Computed values

| crystal | space group | functional | remark | result |
|---|---|---|---|---|
| AlIn$_{3}$N$_{6}$Sc$_{2}$ | P3m1 | r2SCAN+rVV10 | doubtful | hole mass (harmonic mean over directions) 0.576 m_e |
| Ni$_{4}$PdSr | P$\bar{6}$m2 | MS-PBEl | doubtful: it includes the strain energy of another functional's geometry | formation energy -0.02 eV/atom |
| Cs2Sn2Br3Cl2I | Amm2 | SCAN | doubtful: it includes the strain energy of another functional's geometry | energy of mixing from Cs2Sn2Cl5I and Cs2Sn2Br5I in the Amm2 structure 3.704 meV/atom |
| Mg$_{2}$Ta$_{2}$Ti | I4/mmm | HSE06 hybrid DFT | - | density of states within about 0.2 eV of the Fermi level 0.581 states/eV per atom |